Calculated properties

Within HSE06-D3//r2SCAN+rVV10, pyridine adsorbed on hydroxylated monoclinic HfO2(-111), with 2.3 terminal OH and 2.3 bridging OH per nm² (coverage 0.76 per nm², intact) (remark: not checked against measurements) is found to have an adsorption energy, negative when adsorption is favourable of -1.50 eV.

Within detailed balance with unit sticking on rev-vdW-DF2, MoF₅/Mo(321) (remark: this method missed its lab check on binding energies; some starts fell apart, so it may be short-lived) is found to have a lg(k_des/s⁻¹) at T = 200 °C of -31.0, a lg(k_des/s⁻¹) at T = 300 °C of -22.4 and a lg(k_des/s⁻¹) at T = 400 °C of -16.4.

Within transition-state theory on ωB97M-V//r2SCAN+rVV10, the reaction [C11H19O2]* + HfCl4 → Cl* + [C11H19O2]HfCl3 at a full inhibitor layer of 2,2,6,6-tetramethyl-3,5-heptanedione (enol) (bound by Hthd + NH2* → C11H19O2* + NH3; 1.7 per nm²), less one molecule per cell, on amorphous Si₃N₄ film surface with NH₂ and NH site densities of 4.3 and 4.3 nm⁻², respectively (in-plane cell area 1.16 nm², pressure of the gas 10 Pa) (remark: not checked against measurements; its edge-sharing tetrahedra may be unusually reactive; one patch of a glass that a learned potential made; the reference layer relaxed to a lower form; the slab has a lower form; with estimated vibrations) is found to have a log k (base 10, k in s⁻¹) for the surface reaction from the adsorbed state at 250 °C of -13.4.

Within PBEsol ΔSCF on r2SCAN+rVV10 geometries, a Ga atom (bonded to 3 C, and to 3 Cu of the surface) of intact adsorbed GaEt3 on pristine Cu(111) (adsorption density 1.14 nm⁻²) (remark: not checked against measurements) is found to have a core-level Ga 2p3/2 binding-energy shift (relative to Ga bonded to 3 C in gaseous GaEt3, after adding the adsorbate-free surface's work function) of -2.25 eV.

NH₂ on Ru(10-11) (supercell area of 0.93 nm²) was studied in optB88-vdW//rev-vdW-DF2, where its integral formation energy per adsorbate at 1.1 nm⁻², NH₃(g)/H₂(g) references equals -1.02 eV, its integral formation energy per adsorbate at 4.3 nm⁻², NH₃(g)/H₂(g) references equals -0.98 eV, its integral formation energy per adsorbate at 7.6 nm⁻², NH₃(g)/H₂(g) references equals -0.82 eV, its integral formation energy per adsorbate at 9.7 nm⁻², NH₃(g)/H₂(g) references equals -0.75 eV, its integral formation energy per adsorbate at 10.8 nm⁻², NH₃(g)/H₂(g) references equals -0.61 eV and its integral formation energy per adsorbate at 11.9 nm⁻², NH₃(g)/H₂(g) references equals -0.45 eV.

Ga₄Nb₅ (P6₃/mcm) (r²SCAN geometry) was studied in PBEsol + Boltzmann transport with a constant mean free path (remark: the same calculation in r2SCAN missed its lab check; the mean Hall coefficient's sign depends on the scattering that is assumed), where its ordinary Hall coefficient R0 at 295 K in a weak field parallel to a (negative for electron-like carriers) equals 3.57 ×10⁻¹⁰ m³/C, its low-field ordinary RH (295 K, H ∥ c) equals -2.67 ×10⁻¹⁰ m³/C and its ordinary Hall effect (OHE) coefficient averaged over orientations at 295 K (weak field, negative for electrons) equals 1.49 ×10⁻¹⁰ m³/C.

the gas-phase reaction Se(NEtMe)2 + H2O → Se(NEtMe)(OH) + HNEtMe was studied in CCSD(T)//PBE0-D3(BJ) (remark: not checked against measurements; the barrier from the reactants' complex may be much higher), where its enthalpy of activation at 298 K (one step, relative to separated reactants) equals 125.7 kJ mol⁻¹.

Within HSE06 (relaxed in HSE06) + transition-state theory with r2SCAN prefactors, H interstitial in low-density amorphous InGaZnO₄ (4.75 g/cm³) (168-atom model no. 6) (remark: a learned potential made the glass; the activation energy is too high, to judge by measurements) is found to have a log10 D (cm²/s) at 100 °C, q = +1 of -20.9, a log10 D (cm²/s) at 200 °C, q = +1 of -16.8, a log10 D (cm²/s) at 300 °C, q = +1 of -14.2 and a log10 D (cm²/s) at 400 °C, q = +1 of -12.3.